{"formula": "orthorhombic WSn3S8", "sg": "Imm2", "xc": "PBE+D3(BJ)", "mean atomic volume [Å^3/atom]": 21.2}